DFT results

isolated TiO2(101) slab of 6 cation layers cleaved from bulk anatase (I41/amd), 2×1 cell, bare, doped with 2 Gd for Ti and 1 O vacancy per 39 Å² cell, dopants in the second cation layer
functional: LDA on r2SCAN+rVV10 geometries
remark: not checked against measurements
solution energy (taking up bixbyite Gd2O3 and giving off rutile TiO2): 0.874 eV per Gd
change on doping in the vacuum-level step (face near the dopants minus far face): -0.46 eV